Simulation summary

With DD-r²SCAN, we obtain for Co on Sn's site in rutile SnO2 (space group P42/mnm) (net spin 1 μB at charge 0 and 2 μB at charge -1, in a metastable form at charge -1) (remark: a lower electronic state was found; such barriers missed their lab check, and real ones can be far lower) a Marcus barrier height for electron trapping at the defect with charge 0 of 0.45 eV, a classical barrier for hole capture at charge state -1 (configuration-coordinate diagram) of 0.37 eV and an Eb (Marcus), hole capture, q = -1 of 0.21 eV.
With DD-r²SCAN, we obtain for V_Zr in zircon (ZrSiO₄) (M_tot = 0 μ_B at q = -2, M_tot = 1 μ_B at q = -3) (remark: a lower electronic state was found; one charge is never the lowest (negative U); the carrier changes its orbital on the way; one vibration describes it poorly; such barriers missed their lab check, and real ones can be far lower) a Marcus barrier height for electron trapping at the defect with charge -2 of 0.07 eV, a classical barrier for hole capture at charge state -3 (configuration-coordinate diagram) of 0.12 eV and an Eb (Marcus), hole capture, q = -3 of 0.12 eV.
Calculations on Re_Al in AlN (spin magnetic moments of 5 and 4 μB in charge states -1 and -2, respectively, metastable in charge state -2) with DD-r²SCAN (remark: the carrier changes its orbital on the way; such barriers missed their lab check, and real ones can be far lower) yield a Marcus barrier height for electron trapping at the defect with charge -1 of 0.00 eV.
With DD-r²SCAN, we obtain for the (S_Si–S_Si) defect complex in Si (M_tot = 0 μ_B at q = +2, M_tot = 1 μ_B at q = +1) (remark: such barriers missed their lab check, and real ones can be far lower) a Marcus barrier height for electron trapping at the defect with charge +2 of 1.78 eV.
Calculations on Ag on C's site in C (space group Fd-3m) (net spin 1 μB at charge +2 and 2 μB at charge +1) with HISS (remark: the spin is unsure; the carrier changes its orbital on the way; such barriers missed their lab check, and real ones can be far lower) yield an Eb (Marcus), hole capture, q = +1 of 0.10 eV.
With DD-r²SCAN, we obtain for C_O in bixbyite In₂O₃ (space group Ia3̄, #206) (spin magnetic moments of 1 and 0 μB in charge states +5 and +4, respectively, metastable in charge state +4) (remark: it has rearranged away from the named sites; one charge is never the lowest (negative U); the same atoms are lower as another defect; an unsure charge correction; from an extrapolated curve; such barriers missed their lab check, and real ones can be far lower) a Marcus barrier height for electron trapping at the defect with charge +5 of 0.23 eV.
Calculations on the (Al_Si–Zr_Si) defect complex in alpha-quartz SiO₂ (space group P3₂21, #154) (spin magnetic moments of 2 and 1 μB in charge states +1 and 0, respectively, metastable in charge state 0) with DD-r²SCAN (remark: it has rearranged away from the named sites; the same atoms are lower as another defect; the carrier changes its orbital on the way; one vibration describes it poorly; such barriers missed their lab check, and real ones can be far lower) yield an Eb (Marcus), hole capture, q = 0 of 0.00 eV.
Calculations on P_O in monoclinic Ga₂O₃ (4-coordinate O site, mean O–Ga bond length 2.01 Å, spin-only moments 0 μB (charge +5) and 1 μB (charge +4)) with hybrid DFT (HSE06) (remark: it has rearranged away from the named sites; the same atoms are lower as another defect; one charge is never the lowest (negative U); an unsure charge correction; the host also self-traps holes; from an extrapolated curve; such barriers missed their lab check, and real ones can be far lower) yield an Eb (Marcus), hole capture, q = +4 of 0.08 eV.
With DD-r²SCAN, we obtain for C_Si in beta-Si₃N₄ (M_tot = 0 μ_B at q = 0, M_tot = 1 μ_B at q = -1) (remark: one charge is never the lowest (negative U); the carrier changes its orbital on the way; such barriers missed their lab check, and real ones can be far lower) a Marcus barrier height for electron trapping at the defect with charge 0 of 0.03 eV and an Eb (Marcus), hole capture, q = -1 of 1.06 eV.
Calculations on the (Fe_Ga–Hᵢ) defect complex in GaN (spin magnetic moments of 5 and 4 μB in charge states +1 and 0, respectively, metastable in charge state 0) with hybrid DFT (HSE06) (remark: a lower electronic state was found; such barriers missed their lab check, and real ones can be far lower) yield a Marcus barrier height for electron trapping at the defect with charge +1 of 0.22 eV, a classical barrier for hole capture at charge state 0 (configuration-coordinate diagram) of 0.45 eV and an Eb (Marcus), hole capture, q = 0 of 0.14 eV.
With DD-r²SCAN, we obtain for Pd_Ga in GaP (M_tot = 3 μ_B at q = 0, M_tot = 2 μ_B at q = -1) (remark: the spin is unsure; such barriers missed their lab check, and real ones can be far lower) a Marcus barrier height for electron trapping at the defect with charge 0 of 2.33 eV and an Eb (Marcus), hole capture, q = -1 of 0.57 eV.
With hybrid DFT (HSE06), we obtain for Ni_Zn in ZnO (M_tot = 3 μ_B at q = +1, M_tot = 2 μ_B at q = 0) (remark: such barriers missed their lab check, and real ones can be far lower) a Marcus barrier height for electron trapping at the defect with charge +1 of 0.10 eV and an Eb (Marcus), hole capture, q = 0 of 0.00 eV.
With DD-r²SCAN, we obtain for Cr_Mg in MgO (M_tot = 3 μ_B at q = +1, M_tot = 4 μ_B at q = 0) (remark: such barriers missed their lab check, and real ones can be far lower) a Marcus barrier height for electron trapping at the defect with charge +1 of 0.27 eV and an Eb (Marcus), hole capture, q = 0 of 1.86 eV.
Calculations on the (S_C–V_C) defect complex in 4H-SiC (on a hexagonal C lattice site and a quasi-cubic C lattice site, respectively, total spin moment 0 μB in the +2 charge state and 1 μB in the +1 charge state) with hybrid DFT (HSE06) (remark: such barriers missed their lab check, and real ones can be far lower) yield a Marcus barrier height for electron trapping at the defect with charge +2 of 0.29 eV, a classical barrier for hole capture at charge state +1 (configuration-coordinate diagram) of 0.51 eV and an Eb (Marcus), hole capture, q = +1 of 0.22 eV.
With DFT (r2SCAN), we obtain for Ti_Si in Si₂N₂O (space group Cmc2₁, #36) (M_tot = 1 μ_B at q = -1, M_tot = 2 μ_B at q = -2) (remark: one charge is never the lowest (negative U); the spin is unsure; one charge would lose its carrier to a band; from an extrapolated curve; such barriers missed their lab check, and real ones can be far lower) a Marcus barrier height for electron trapping at the defect with charge -1 of 0.32 eV.
With HISS, we obtain for Sn on La's site in hexagonal La2O3 (space group P-3m1) (net spin 0 μB at charge +1 and 1 μB at charge 0, in a metastable form at charge 0) (remark: one charge is never the lowest (negative U); one vibration describes it poorly; the host also self-traps holes; from an extrapolated curve; such barriers missed their lab check, and real ones can be far lower) an Eb (Marcus), hole capture, q = 0 of 0.32 eV.